DFT-PBEsol predicts that the band of the Si-H stretch of SiH bonded to three Si (2 modes per cell) at the reacting site before the step SiH3Cl(g) → SiH3* + Cl* (at two bonded surface atoms (bare Si and bare Si)) on otherwise hydrogen-covered silicon (110) face (1.3 nm² surface cell) (remark: not checked against measurements) has an infrared intensity (per cell, field normal to the surface) of 14 km/mol.